First-principles data

Formula & System & Theory & Remark & D(0 K) [eV] \\
\hline
the gas-phase dissociation InH(NH2)⁺ → InH + NH2⁺ & - & ωB97M-V//ωB97X-D3(BJ) & not checked against measurements; a structure keeps a stray imaginary mode & 6.17 \\
the gas-phase dissociation TiCp(OMe)3⁻ → Ti(OMe)3⁻ + Cp & - & ωB97M-V//ωB97X-D3(BJ) & not checked against measurements & 3.47 \\
gas-phase dissociation Hf(SiH3)(OMe)3⁺ → Hf(OMe)3 + SiH3⁺ & - & ωB97M-V//ωB97X-D3(BJ) & not checked against measurements & 2.96 \\
gas-phase dissociation GeEtCl⁻ → GeEt + Cl⁻ & - & ωB97M-V//ωB97X-D3(BJ) & not checked against measurements & 1.62 \\
F⁻ formation from gas-phase NbF₂⁻ by neutral loss of NbF & - & ωB97M-V//ωB97X-D3(BJ) & not checked against measurements & 4.36 \\
removal of a neutral OH fragment from HONO⁺ in vacuum to leave NO⁺ & parent molecule: nitrous acid & ωB97M-V//ωB97X-D3(BJ) & not checked against measurements & 0.59 \\
gas-phase dissociation SiMeEt⁺ → SiEt + CH3⁺ & - & ωB97M-V//ωB97X-D3(BJ) & not checked against measurements & 5.33 \\
the gas-phase dissociation Al(NEtMe)3⁻ → Al(NEtMe)2⁻ + NEtMe & - & ωB97M-V//ωB97X-D3(BJ) & not checked against measurements; the ion is at best metastable & 2.41 \\
H⁻ formation from gas-phase H₂S₂⁻ by neutral loss of HSS & parent molecule: disulfane & ωB97M-V//ωB97X-D3(BJ) & not checked against measurements & 3.00 \\
breakup of free ZrCl₄(CO)⁺ into the CO⁺ fragment ion and its neutral partner ZrCl₄ & - & ωB97M-V//ωB97X-D3(BJ) & not checked against measurements & 3.86 \\
dissociation of Ti(SH)⁺ into Ti⁺ and SH in the gas phase & - & ωB97M-V//ωB97X-D3(BJ) & not checked against measurements; unsure, as CCSD(T) disagrees & 3.08 \\
the gas-phase dissociation AlCl2(hfac)⁺ → AlCl(hfac)⁺ + Cl & hfac: hexafluoroacetylacetonato & ωB97M-V//ωB97X-D3(BJ) & not checked against measurements & 1.41 \\